Compound  Space group  Theory  Resistivity at 300 K [μΩ cm]
hexagonal Ca3CuAl3Sn2  P-62m  DFT (r2SCAN)  35.3
tetragonal ordered CuSn0.5Si0.5P2  I-4  DFT-PBEsol  33.1